Simulation summary

We ran DFT-r2SCAN on Cu6ZrWS8 (F-43m) and found that its one-dimensional rms displacement of Cu atoms at 0 K is 0.052 Å, its one-dimensional rms displacement of Zr atoms at 0 K is 0.035 Å, its one-dimensional rms displacement of W atoms at 0 K is 0.030 Å and its one-dimensional rms displacement of S atoms at 0 K is 0.051 Å.